Within r2SCAN, Sr₂CoIn₃ in P6₃/mmc is found to have a largest local spin moment inside an integration sphere of 1.97 Bohr magnetons and an altermagnetic stabilisation energy, min E_other − min E_AM of -9.0 meV per magnetic atom.
Within r2SCAN shifted to the HSE06 gap, Ba3B6O11(OH)2 in Pc is found to have a direct absorption onset at α = 1 μm⁻¹ of 7.08 eV, a theoretical onset–gap separation (E_onset − E_gap) of 0.47 eV, a direct absorption onset at α = 10 μm⁻¹ of 7.76 eV, a direct optical absorption coefficient α at λ = 589 nm of 0.00 per μm and a η_max of an ideal 0.5 μm thick solar cell (direct transitions only) of 0.0 %.
ScNiZn₅ in P4/mmm was studied in r2SCAN (remark: metallic, and in good metals electrons carry most of the heat), where its bulk-to-shear modulus ratio equals 2.08, its longitudinal sound velocity v_L equals 4.85 km s⁻¹, its shear wave velocity equals 2.62 km s⁻¹, its mean sound velocity v_m equals 2.93 km s⁻¹, its T_Debye equals 350 K and its glass limit of κ_lat equals 0.90 W m⁻¹ K⁻¹.
Within r2SCAN+rVV10, CsTl₂LaBr₆ in R3 is found to have a heat of formation of -1.7 eV per atom.
Within r2SCAN, La5Ir2In in I4/mcm is found to have a density of states at the Fermi level of 0.94 per eV per atom.
Sr₆MnN₅ in P6₃/mcm was studied in r2SCAN, where its Mn quadrupolar coupling magnitude equals 9.65 MHz and its highest nuclear quadrupole resonance frequency of manganese equals 2.89 MHz.
Within r2SCAN, ZrTaRu in Cmcm is found to have an average interband ε₂ between 800 and 2500 nm of 32.
LaRhGa₂Al₄ in P4/mmm was studied in r2SCAN, where its bare plasma frequency ω_pl equals 4.70 eV, its Fermi velocity v_F (rms) equals 7.59 ×10⁵ m/s, its product of resistivity and mean free path equals 17.4 ×10⁻¹⁶ Ω m², its minimum unscreened plasma frequency equals 4.07 eV, its largest intraband plasma frequency equals 4.99 eV and its ρλ product along the best axis equals 15.3 ×10⁻¹⁶ Ω m².
Within r2SCAN, Ta₅Nb₄Mo in P4/mmm is found to have a CIE 1976 lightness of 75, a CIELAB a* of 4, a colour coordinate b* of -2 and a chroma (C*_ab) of 4.
Within r2SCAN, CaBi₂TiO₆ in R3 is found to have a bulk-to-shear modulus ratio of 3.27, a longitudinal sound velocity v_L of 4.05 km s⁻¹, a shear wave velocity of 1.89 km s⁻¹, a mean sound velocity v_m of 2.13 km s⁻¹, a T_Debye of 262 K and a glass limit of κ_lat of 0.75 W m⁻¹ K⁻¹.
Within r2SCAN, Li₇SbO₆ in P1 is found to have a nearest-neighbour Li–O distance of 1.82 Å and a nearest-neighbour Sb–O distance of 1.99 Å.
Within r2SCAN+rVV10, Cs₂HgIn₂Cl₆ in P1̄ is found to have a principal EFG component V_zz at the Cs site of 3.18 ×10²¹ V/m², a η_Q(Cs) of 0.47, a Cs quadrupolar coupling magnitude of 0.264 MHz, a highest nuclear quadrupole resonance frequency of cesium of 0.055 MHz, a principal EFG component V_zz at the In site of -15.6 ×10²¹ V/m² and a η_Q(In) of 0.27.